crystal  system  method  remark  defect charge transition energy (+1/0) above the valence band edge of orthorhombic HfO2 [eV]  defect charge transition energy (0/-1) above the valence band edge of orthorhombic HfO2 [eV]  defect charge transition energy (-1/-2) above the valence band edge of orthorhombic HfO2 [eV]
O vacancy near the o-HfO2(100)/a-SiO2 interface  3.0 Å into orthorhombic HfO2 from interface 2, site bonded to 4 Hf  TASK  one site in one model; a metastable level in HSE06; the same calculation in HSE06 missed its lab check  3.67  5.05  4.73